* 1T-HfS2 [P-3m1], interstitial F: DD-RSH-CAM nearest-neighbor F-Hf distance (charge state +1) 2.07 angstrom, nearest-neighbor F-Hf distance (charge state -1) 2.15 angstrom
* ordered Hf$_{0.5}$Zr$_{0.5}$O$_{2}$ [P$\bar{1}$, No. 2], fluorine interstitial (F$_{\mathrm{i}}$), an ordered alloy: HSE06 (remark: the guest may have taken a host atom's site) nearest-neighbor F-Hf distance (charge state +1) 2.16 angstrom